[r2SCAN+rVV10] a shorted capacitor of tetragonal (P4mm) PbZr0.5Ti0.5O3 (001) between Cu(001) electrodes, 16 cation planes thick, ending in (Zr,Ti)O2 below and PbO above, ordered alloy, fcc Cu strained to fit the film, single domain, polarized away from the top interface, at the interface that the polarization points away from (remark: not checked against measurements; an interface reacted): O(film)–Cu(electrode) contacts per unit interface area = 15.7 per nm², d_min(O_film–Cu_electrode) = 1.98 Å, ⟨d⟩ of O(film)–Cu(electrode) contacts = 2.07 Å, Pb(film)–Cu(electrode) contacts per unit interface area = 12.6 per nm², d_min(Pb_film–Cu_electrode) = 2.84 Å, ⟨d⟩ of Pb(film)–Cu(electrode) contacts = 2.86 Å